First-principles data

O vacancy near the interface of Al₂O₃ on cation-terminated In₀.₅Ga₀.₅As(001), 5.8 Å into the amorphous Al2O3 from interface 2, the lower cation-terminated (001) face of In0.5Ga0.5As against Al2O3, at a site bonded to 3 Al, Fermi level at the VBM of In0.5Ga0.5As, against O2 molecules; HSE06 (remark: one site in one model; not checked against measurements); E^f (q = 0) 6.23 eV
amorphous In-Ga-Zn-O (In:Ga:Zn = 4:2:3), O atom (bonded to 1 In, 1 Ga and 2 Zn at 1.85 to 2.33 Å), non-defective cell, melt-quench realization 3; r2SCAN (remark: such values missed their lab check; a learned potential made the glass); oxygen-17 quadrupolar coupling C_Q 2.09 MHz; asymmetry parameter η of the electric field gradient tensor 0.37
unsupported 6-cation-layer HfO₂ (001) slab cleaved from the tetragonal P42/nmc phase, orientation referred to a 3.6 Å × 3.6 Å × 5.2 Å cell, in-plane strain ε_xx = ε_yy = +3%, uncovered faces, symmetry kept fixed; HSE06 on r2SCAN+rVV10 geometries (remark: not checked against measurements; keeps its phase only while its symmetry is held; the k-mesh can miss a band edge); electron affinity (EA) based on the bulk conduction band edge, averaged over the top and bottom surfaces 2.91 eV
Pca2₁ ZrO₂ with 6.25% Ti on the cation sites, (111) layer under equibiaxial strain of +3%, one Zr₃₀Ti₂O₆₄ special quasi-random cell, domain-wall-free polarization reversal through the tetragonal phase; r2SCAN+rVV10 (remark: the polar phase is strongly distorted); mean anion displacement relative to the cations 0.425 Å; mean effective charge of an anion over its switching displacement -1.94 e
Pca2₁ HfO₂ with 6.25% Si on the cation sites, (001) thin film under -1% biaxial strain, one quasirandom Hf₃₀Si₂O₆₄ supercell; r2SCAN+rVV10; theoretical density 10.276 g cm⁻³; effective infrared-active mode frequency 297 cm-1
dissociative electron ionisation of an isolated Sn(O)H molecule into SnO⁺, atomic hydrogen and 2 outgoing electrons; CCSD(T)//ωB97X-D3(BJ) (remark: not checked against measurements); thermochemical threshold E_th(0 K) 10.38 eV
otherwise H-covered Si(001)-2×1, reaction Cl* + H* → HCl(g) (recombinative desorption) with one atom from each of two neighbouring top atoms that aren't dimerised (SiH-Cl and SiH-H), 2.36 nm² cell; transition-state theory on RPBE//r2SCAN+rVV10 (remark: r2SCAN+rVV10 missed its lab check on barriers; a lower path may exist); base-10 logarithm of the barrier-crossing rate constant in s⁻¹ at 400 °C -1.6; base-10 logarithm of the barrier-crossing rate constant in s⁻¹ at 600 °C 1.7; base-10 logarithm of the barrier-crossing rate constant in s⁻¹ at 800 °C 3.8; base-10 logarithm of the barrier-crossing rate constant in s⁻¹ at 1000 °C 5.3
the gas-phase dissociative ionization e⁻ + SiPh(OMe)2 → SiPh(OMe)⁺ + OCH3 + 2 e⁻; ωB97M-V//ωB97X-D3(BJ) (remark: not checked against measurements); thermochemical threshold E_th(0 K) 10.78 eV
zinc-blende GeSi (F-43m), Br on Ge's site, ordered model, charge +1, no free-carrier scattering, 1e20 defects/cm³, 300 K, relaxation-time approximation; r2SCAN + T-matrix and Boltzmann transport (remark: this method missed its lab check on dopants that give free carriers; rough, as its electronic state depends on the k-points; the real, disordered material conducts heat much less well; rough, as an atom is too loosely held to be harmonic); cut-off frequency below which phonon modes account for 50% of the lattice heat conduction 1.2 THz; phonon mean free path Λ corresponding to a normalized cumulative thermal conductivity of 50% 640 nm
β-Si₃N₄(0001) with mixed OH/NH termination (6.0 and 6.0 groups per nm², respectively), reaction O-H* + RuCp2 → O-Ru(C5H5)* + CpH (RuCp2 = bis(cyclopentadienyl)ruthenium), in-plane cell area 1.50 nm², pressure of the gas 10 Pa; transition-state theory on rev-vdW-DF2//r2SCAN+rVV10 (remark: this method missed its lab check on sticking probabilities; the slab has a lower form); Arrhenius activation energy for reaction from the adsorbed state (250 °C) 1.66 eV; log k (base 10, k in s⁻¹) for the surface reaction from the adsorbed state at 250 °C -3.3; common logarithm of the rate coefficient for the reverse process (per second) at 250 °C 8.0; log10 of the reactive sticking probability at 250 °C -18.0
amorphous InGaZnO4, O atom (bonded to 1 In and 2 Ga; 2.96 Å from the defect) at an O vacancy holding two H (charge +2; as one H on metal and a hydroxyl; the missing O was bonded to 2 In and 1 Ga; nearest metals Ga at 1.8 Å, In at 2.1 Å, In at 3.0 Å, Ga at 3.7 Å and Ga at 3.7 Å); r2SCAN (remark: such values missed their lab check; a learned potential made the glass); oxygen-17 quadrupolar coupling C_Q 5.18 MHz; asymmetry parameter η of the electric field gradient tensor 0.52
wurtzite GaN with Be on 8.33% of the cation sites and Si on 8.33% of the cation sites, stress-free, one quasi-random Ga40Be4Si4N48 cell; HSE06 (remark: not checked against measurements); thickness-extensional coupling factor squared, k_t² 1.0 %
CoCl₂(10-14) with one added CoCl₂ unit, reaction Co(py)* + pyridine(g) → Co(py)2* (py = pyridine) at the added Co atom (originally bonded to 4 Cl), 1.49 nm^2 surface supercell; r2SCAN+rVV10 (remark: not checked against measurements); reaction energy ΔE for taking up the ligand -0.82 eV
amorphous In-Ga oxide (In:Ga = 1:1), O atom (neighbours In at 2.19 Å (which has 4 O), In at 2.20 Å (5 O), In at 2.21 Å (6 O), In at 2.24 Å (5 O); 2.76 Å from the defect) at an O vacancy (charge 0; the missing O was bonded to 2 In and 1 Ga; nearest metals Ga at 1.7 Å, In at 1.9 Å, In at 2.0 Å, Ga at 3.7 Å and In at 3.7 Å), 1 eV broadening, energy scale calibrated to ZnO's measured peak; r2SCAN with a full core hole (remark: not checked against measurements; a learned potential made the glass; the structure isn't a minimum in HSE06); cross section at the 1st of 3 maxima in the O K-edge NEXAFS spectrum 1.09 Mb; X-ray absorption cross-section σ at the 2nd of 3 O K-edge peaks 0.62 Mb; O K-edge absorption cross section at the 3rd of 3 peaks 0.91 Mb
one O2 molecule on free-standing graphene with a six-atom hole (one ring) whose 6 rim atoms are replaced by O, in its well within the opening; HSE06-D3(BJ) on r2SCAN+rVV10 geometries; total spin magnetic moment 2 Bohr magnetons
gas-phase dissociative electron attachment e⁻ + Te(SiMe3) → Te⁻ + SiMe3; r2SCAN-D4//ωB97X-D3(BJ) (remark: not checked against measurements); thermochemical threshold E_th(0 K) 0.91 eV